Computed values

Q: What does HSEsol give for the (100) surface of Ba2HgSb2 (No. 36) (d_slab = 7.3 Å) (remark: doubtful: it includes the strain energy of another functional's geometry)?
A: The surface formation energy is 0.6 J/m2.

Q: What does LDA give for the (100) surface of Ti5In2Sn (No. 139) (d_slab = 6.2 Å) (remark: doubtful: it includes the strain energy of another functional's geometry)?
A: The surface formation energy is 1.7 J/m2.

Q: What does SevenNet-l3i5 (machine-learned potential) give for the (100) surface of InAl2P2As (No. 119) (d_slab = 8.0 Å)?
A: The surface formation energy is 0.7 J/m2.

Task: estimate the r2SCAN+SOC result for the (101) surface of Zr5Mo (No. 123) (d_slab = 9.5 Å) (remark: doubtful: it includes the strain energy of another functional's geometry).
Answer: surface formation energy 1.9 J/m2

Task: estimate the SevenNet-l3i5 (machine-learned potential) result for the (0001) surface of NbCo2Ni (No. 166) (d_slab = 18.5 Å).
Answer: surface formation energy 1.9 J/m2

Task: estimate the PBEsol result for the (11-20) surface of MgScS2 (No. 166) (d_slab = 9.0 Å).
Answer: surface formation energy 1.1 J/m2

Q: What does EAM (force field) give for the (001) surface of WPt3Ni (No. 15) (d_slab = 8.8 Å)?
A: The surface formation energy is 2.0 J/m2.

Q: What does PBEsol give for the (100) surface of ordered GaAs0.5Sb0.5 (No. 4) (d_slab = 3.8 Å)?
A: The surface formation energy is 0.5 J/m2.

Task: estimate the r2SCAN+D3(BJ)-ATM result for the (100) surface of ScCuB (No. 63) (d_slab = 3.4 Å).
Answer: surface formation energy 2.4 J/m2

Q: What does PBEsol give for the (11-20) surface of GaB2P2Sb (No. 156) (d_slab = 9.0 Å)?
A: The surface formation energy is 0.9 J/m2.

Q: What does HSE06 give for the (010) surface of In4Sn5 (No. 12) (d_slab = 9.6 Å) (remark: doubtful: it includes the strain energy of another functional's geometry)?
A: The surface formation energy is 0.4 J/m2.

Task: estimate the HSE06 result for the (010) surface of CoTiRhSe4 (Cm) (7.0 Å film) (remark: doubtful: it includes the strain energy of another functional's geometry).
Answer: surface formation energy 0.7 J/m2

Q: What does SOGGA give for the (11-20) surface of ScPtNiGa (No. 186) (d_slab = 10.4 Å) (remark: doubtful: it includes the strain energy of another functional's geometry)?
A: The surface formation energy is 1.8 J/m2.

Q: What does r2SCAN give for the (100) surface of Zr2PtGe2 (No. 127) (d_slab = 9.8 Å)?
A: The surface formation energy is 1.7 J/m2.

Task: estimate the LDA result for the (110) surface of Sr2AgZn (P4/mmm) (5.4 Å film).
Answer: surface formation energy 0.8 J/m2

Q: What does PET-OMAD-S (machine-learned potential) give for the (10-10) surface of BaTiBi3 (No. 194) (d_slab = 6.5 Å)?
A: The surface formation energy is 0.2 J/m2.